Calculated properties

With r2SCAN+U, we obtain for KCuO2 (Pnma) an elastic shear modulus of 15 GPa and a Young's modulus of elasticity of 39 GPa.

With HSEsol, we obtain for Mg8AlTe6Se3 (P1) a formation energy from the elements of -1.02 eV atom⁻¹.

With r2SCAN, we obtain for a (101) slab of Al2ZrSi (Pmma) a WF of 4.36 eV.

With r2SCAN+rVV10, we obtain for Sn2SrSe5 (Pbam) a formation energy from the elements of -0.86 eV atom⁻¹.

With the study of a defect (r2SCAN, against HSE06's band edges), we obtain for an interstitial sodium atom (Na_i) in α-bismuth oxide (P21/c) a defect formation energy E_f (EF at midgap, most favorable chemical potentials) of 1.00 eV and a Na_i formation energy (EF at midgap, elemental Na reference) of -0.64 eV.

With r2SCAN, we obtain for Al2PdNi7 (P4/m) a volume of 11.4 Å³ per atom.

With PBEsol, we obtain for the (21-30) surface of LaNi2Ir3 (P6/mmm) (no spin) a surface energy σ of 2.40 J m⁻².

With r2SCAN+rVV10, we obtain for BaMgIr (P4/nmm) a bulk modulus K of 45 GPa.

With r2SCAN, we obtain for a (001) slab of Sc4LaO6 (Cmcm) a WF of 3.15 eV.

Calculations on CoNi2OsRh2IrPt3 (P4mm) with r2SCAN yield an elastic shear modulus of 132 GPa and a Young's modulus of elasticity of 339 GPa.

Calculations on P on S's site in HgZnSeS (R3m) with r2SCAN+rVV10, against HSE06's band edges yield a deepest defect level measured from the nearest band edge of 0.39 eV, a depth of the donor charge transition level from the CBM of 0.84 eV and a dopant acceptor level above the VBM of 0.39 eV.

With SCAN, we obtain for Ba24LaO25 (I4/m) a formation energy from the elements of -2.81 eV atom⁻¹.